monoclinic Hf6BaN9 (001) surface [P2/m]; r²SCAN; surface energy: 1.1 J/m2
rhombohedral MgGeS2 [R-3m]; DD-RSH-CAM with spin-orbit coupling; calculated band gap: 1.6 eV
Mn4FeCo3 [Immm]; r²SCAN; volume: 12 Å³/atom
monoclinic In4TiZr3Si6Te2 [Pm]; r2SCAN+rVV10; net moment: 0.0 μB/atom